Computed values

Formula; Symmetry; Functional; Result
orthorhombic VBiBa₂O₆; Cmc2₁; DFT (r2SCAN); "number of electrons in occupied 3d states per V atom 3.0; centre of gravity of the occupied V 3d states with respect to the top of the valence band -3.43 eV; number of electrons in occupied 2p states per O atom 5.0; centre of gravity of the occupied O 2p states with respect to the top of the valence band -2.21 eV"
Mg3Al2Se6; R3; r2SCAN+rVV10; formation energy from the elements -1.22 eV/atom
tetragonal Y₂VO₈As; I-4m2; DFT (r2SCAN); bulk modulus B 139 GPa
monoclinic NbCeBa₂O₆; C2/m; r2SCAN+U; "number of electrons in occupied 4d states per Nb atom 2.5; centre of gravity of the occupied Nb 4d states with respect to the top of the valence band -6.05 eV; number of electrons in occupied 2p states per O atom 5.0; centre of gravity of the occupied O 2p states with respect to the top of the valence band -4.52 eV"